DFT (PBEsol) run on polar orthorhombic (Pca21) HfO2 with Ca on 6.25% of the cation sites and Mo on 6.25% of the cation sites, stress-free, one quasi-random Hf28Ca2Mo2O64 cell, uniform polarization reversal with the polar and spacer layers swapping roles (remark: not checked against measurements) finished: ΔE between final and initial polarization states, E_final − E_initial, with dopants kept on their original sites = -3.7 meV per formula unit, switched charge density along c divided by two (Ps) = 53.9 μC cm⁻²
rev-vdW-DF2 run on HN(CH₃)₂ adsorbed on the Si-terminated TiSi(210) surface (b < c < a) (remark: this method missed its lab check on binding energies) finished: Gibbs free energy change on adsorption (harmonic) at 200 °C and 10 Pa = -0.11 eV, Gibbs free energy change on adsorption (harmonic) at 300 °C and 10 Pa = 0.15 eV, Gibbs free energy change on adsorption (harmonic) at 400 °C and 10 Pa = 0.40 eV